reaction CH3NH2* → CH3NH* + H* on Si-terminated ZrSi2(021) (axes c < a < b) by harmonic transition-state theory on r²SCAN+rVV10//rev-vdW-DF2 (remark: the same calculation in rev-vdW-DF2 missed its lab check on barriers) -> log10(k_f/s⁻¹) at 200 °C 6.9, log10(k_f/s⁻¹) at 300 °C 7.9, log10(k_f/s⁻¹) at 400 °C 8.6, log10 of the reverse rate coefficient in s⁻¹ per surface site at 300 °C, for unit coverages of the reacting species -3.7, common logarithm of the reaction probability per molecule striking the surface from the gas at 300 °C -0.2
bare Ru(0001), reaction [C5H6O2]H* + HfCpCl3 → [C5H6O2]Hf(C5H5)Cl2* + HCl (HfCpCl3 = trichloro(cyclopentadienyl)hafnium) at a full inhibitor layer of acetylacetone (enol) (bound by Hacac → C5H7O2* + ½ H2; 2.5 per nm²), 1.57 nm² cell, gas at 10 Pa by transition-state theory on rev-vdW-DF2//r²SCAN+rVV10 (remark: not checked against measurements; from a constrained structure, not a true saddle; the products lie above the transition state; with estimated vibrations) -> decadic logarithm of the rate coefficient in s⁻¹ for reaction out of the adsorbed state at 250 °C 7.5
H-containing amorphous SiOCN (11 at.% H, simulated as Si40O40N18C10H14), reaction Si-N + H2O → Si-OH + H-N of one molecule with one Si-N bond, for one typical Si–N bond of length 1.76 Å, Si bound to 2 O and 2 N, departing N bound to 3 Si, Si–N–Si angles of 119° and 124° to this bond by transition-state theory on r²SCAN+rVV10 (remark: not checked against measurements; the glass is a bond-switching model; may be several orders of magnitude too high; no tunnelling or back reaction) -> log10 rate coefficient (s⁻¹, molecule already at the bond, 25 °C) -21.7
ZnInGaO4 in R3m, no. 160, point defect Nb_{Zn}, μ_i = μ_i(pure element) for every species by rev-vdW-DF2 with HSE06 band edges (remark: an unsure finite-size correction; not checked against measurements) -> energy of defect formation with the Fermi level at the gap centre -5.07 eV, stable charge state q at midgap E_F 3 e
SiH3Cl adsorbed on the clean Cu(111) surface, intact molecule, surface coverage 1.14 nm^-2 by RPBE (remark: at best metastable, as a reacted form is lower in r2SCAN+rVV10) -> shortest Si_ads–Cu_surf bond distance 2.42 Å
C at the Σ5 (310)[001] symmetric tilt grain boundary in bcc W, one solute atom per 0.79 nm² by RPBE (remark: the same calculation in r2SCAN missed its lab check) -> min E_seg vs. interstitial solute in bulk W (E_seg < 0: segregation favored) -2.59 eV
amorphous In-Ga-Zn oxide (In:Ga:Zn = 4:1:1), Ga atom (bonded to 4 O; 3.08 Å from the defect) at interstitial H (charge -1; as a hydroxyl; nearest metals Zn at 2.5 Å, In at 2.8 Å, In at 2.8 Å, Ga at 3.0 Å and Ga at 3.1 Å) by LAK on r²SCAN geometries (remark: such values missed their lab check; a learned potential made the glass; it may ionize in a larger cell; metals trap two of the electrons, and in HSE06 such forms are almost never as stable as charge +1) -> ⁷¹Ga quadrupole coupling constant (C_Q) -14.7 MHz
monoclinic HfO2, point defect F_{i}, net magnetization 2 μB (q = +1), 1 μB (q = 0), metastable geometry for q = +1 by hybrid DFT (HSE06) (remark: the same atoms are lower as another defect; the host also self-traps holes; such energies were too low in their lab check) -> vertical valence-band-to-defect transition energy, initial charge +1 1.56 eV
Si(001)-(2×1), bare except at the reaction site, reaction Br* + H* → HBr(g) (recombinative desorption) at neighbouring atoms of two dimers in one row (Si-Br and Si-H), 2.36 nm² surface cell by HSE06-D3(BJ)//r²SCAN+rVV10 (remark: r2SCAN+rVV10 missed its lab check on barriers; no saddle was found; the reference surface relaxed to a lower form) -> E_act 2.78 eV
rutile TiO2 with 1 Ca for Ti and 1 O vacancy in 16 formula units, lowest arrangement found, stress-free, space group Fmm2, the ideal rutile cell's axes a ≤ b by DFT (LDA) (remark: not checked against measurements; the rutile cell can't hold a distortion that may lower it; the cell is polar, so this may be a frozen ferroelectric's response; undoped rutile TiO2 comes out much too soft; includes local shifts around the defects) -> ionic polarization calculated from formal charges 10.7 μC/cm²
gaseous ZrF4(AsH3), name: (arsine)tetrafluorozirconium by ωB97X-D3(BJ) -> shortest Zr–F bond length (central atom to ligand) 1.907 Å, longest center-to-ligand Zr–F distance 1.917 Å, zirconium–arsenic distance 2.972 Å, smallest arsenic–zirconium–fluorine angle 78 degrees, max. bond angle As-Zr-F 180 degrees, smallest fluorine–zirconium–fluorine angle 102 degrees
a-SiO2 with an OH site density of 4.1 sites/nm², reaction [C4H12NSi]* + Mo(CO)6 → [C4H12NSi]Mo(CO)5* + CO at a full inhibitor layer of bis(dimethylamino)dimethylsilane (bound by SiMe2(NMe2)2 + H* → SiC4H12N* + C2H7N; 2.1 per nm²), supercell area 1.45 nm², p_gas = 10 Pa by transition-state theory on optB88-vdW//r²SCAN+rVV10 (remark: not checked against measurements; one patch of a glass that a learned potential made; the slab has a lower form; with estimated vibrations) -> log10 of the site-normalized net reaction rate in s⁻¹ at 150 °C, with competing channels neglected -11.9, log10 of the site-normalized net reaction rate in s⁻¹ at 250 °C, with competing channels neglected -9.6, log10 of the site-normalized net reaction rate in s⁻¹ at 350 °C, with competing channels neglected -8.0